Computed values

rev-vdW-DF2//r²SCAN+rVV10 run on clean Si(100)-p(2×2) with buckled dimers, etch step CH3Cl(g) → CH3 (on 1 Si) + Cl (on 1 Si) (CH3Cl breaking its C-Cl bond), periodic surface cell, 1.18 nm² in area (remark: not checked against measurements) finished: reactant adsorption energy before reaction (negative means binding) = -0.59 eV, reaction energy from the separated reactants to the product = -3.02 eV